DFT results

Q: What does transition-state theory on r2SCAN+rVV10 give for a lone Mo adatom on an Pb-doped Mo(110) surface (1/4 of top-layer sites substituted) (remark: not checked against measurements; the adatom is metastable, as it's lower once it enters or rearranges the surface; the added element's arrangement is assumed)?
A: The Γ_hop per path in the easiest direction at 25 °C is 5.3e-13 s⁻¹, the Γ_hop per path in the easiest direction at 100 °C is 5.6e-08 s⁻¹, the Γ_hop per path in the easiest direction at 250 °C is 0.031 s⁻¹ and the Γ_hop per path in the easiest direction at 400 °C is 46 s⁻¹.

Task: estimate the transition-state theory on RPBE with r2SCAN+rVV10's prefactor result for a lone Cu adatom on an Au-doped Cu(100) surface (1/4 of top-layer sites substituted) (remark: not checked against measurements; the added element's arrangement is assumed).
Answer: Γ_hop per path in the easiest direction at 25 °C 5500 s⁻¹, Γ_hop per path in the easiest direction at 100 °C 330000 s⁻¹, Γ_hop per path in the easiest direction at 250 °C 3.4e+07 s⁻¹ and Γ_hop per path in the easiest direction at 400 °C 4.5e+08 s⁻¹